DFT results

* (0001) surface of ruthenium with every fcc hollow occupied by one hydrogen atom, surface Ru atom (bonded to 2 H and 9 Ru, and to S of the adsorbate; 0.1 Å above the adsorbate-free surface's top heavy atom; one of 2 alike) beside intact adsorbed SO2, areal coverage of 0.99 per square nanometer: PBEsol ΔSCF on r2SCAN+rVV10 geometries (remark: a bond of the surface opens) Ru 3d5/2 core-level binding energy relative to E_F (calibrated against one experimental peak) 279.79 eV, ΔBE(Ru 3d5/2) vs. the substrate peak -0.20 eV